Q: What does r2SCAN ΔSCF on r2SCAN+rVV10 geometries give for a surface Au atom (bonded to 9 Au, and to Si of the adsorbate; 0.1 Å above the adsorbate-free surface's top heavy atom) beside the adsorbed product of the step SiH4 → SiH3* + H* on pristine gold (111) substrate (surface concentration Γ = 0.86 nm⁻²) (remark: its lab check passed, but had no case like this; the real surface's full reconstruction is left out; the product may have lower forms)?
A: The Au 4f7/2 core-level binding energy (CLBE, Fermi-level reference, aligned to one measured peak) is 84.23 eV, the Au 4f7/2 binding energy shift relative to the substrate peak is 0.29 eV, the initial-state contribution to the Au 4f7/2 core-level shift relative to the substrate peak is 0.47 eV and the Au 4f7/2 XPS shift due to final-state effects, measured from the substrate's own peak is -0.18 eV.